[TM] NiIn2 [Fm-3m], on the lattice of PdIn2: calculated band gap = 0.00 eV
[PBEsol] tetragonal AlCuCo [P4/nmm]: calculated band gap = 0.00 eV
[Stillinger-Weber (force field)] tetragonal ordered Cd0.2Hg0.4Zn0.4Se [I-4m2], +2% (001) biaxial strain, out-of-plane dimension fixed: lowest q = 0 optical phonon frequency ν_opt (minus sign if imaginary) = 41.78 cm-1
[HISS] hexagonal Lu2TeSeH2 [P-6m2], superlattice, 1/1 stacking: calculated band gap = 2.55 eV
[SevenNet-l3i5 (machine-learned potential)] tetragonal PtTiO4 [I41md]: bulk modulus B_0 = 224 GPa
[HSE06] trigonal In2Au3Mg [P-3m1] (remark: doubtful: it includes the strain energy of another functional's geometry): formation energy from the elements = -0.28 eV per atom
[r2SCAN] Ca2ZnNi2 [Immm] (remark: without LO-TO splitting): highest-frequency Γ mode without LO–TO splitting = 216 cm-1
[r2SCAN+SOC] monoclinic Ga2CuAuTe2Se2 [C2]: ΔH_mix relative to AuCuGa2Te4 (I-42m) and AuCuGa2Se4 (I-42m) = 11.16 meV atom⁻¹
[HSE06] SrZn3Si [I4mm]: calculated band gap = 0.00 eV
[r2SCAN] Sr3Al2As3P [C2] (remark: without LO-TO splitting): highest-frequency Γ mode without LO–TO splitting = 389 cm-1
[DD-r2SCANH] KTlS [P3m1]: calculated band gap = 2.77 eV
[r2SCAN] wurtzite cadmium selenide [P63mc], +3.38% [1-100]/[0001] shear strain (remark: doubtful): lattice thermal conductivity (κ_xx + κ_yy + κ_zz)/3 at 300 K = 7.279 W/m-K, direction-averaged lattice contribution to the thermal conductivity at 300 K with every element isotopically pure = 7.444 W/m-K [experiment: unstrained CdSe (wurtzite, P63mc): thermal conductivity = 0.09 W/(cm K) (300 K)]